DFT results

crystal, symmetry, case, theory, enthalpy of solution of Cd [eV], dissolution energy of cadmium at saturation [eV], misfit volume of Cd [Å³]
Fe2CoSn, F-43m, dilute Cd solute, r2SCAN meta-GGA, 0.82, 0.82, 0.8
TiFeGe2, Pbam, Cd at infinite dilution, r2SCAN meta-GGA, 0.78, 0.78, 6.1
MnCoGe4, I4/m, Cd at infinite dilution, r2SCAN meta-GGA, 0.22, 0.22, 6.2